{"compound": "(10-10) CdCo2F6 surface", "space_group": "P-31m", "system": "film thickness 9.0 Å", "method": "HSEsol", "largest spin moment on one atom [μB]": 2.727}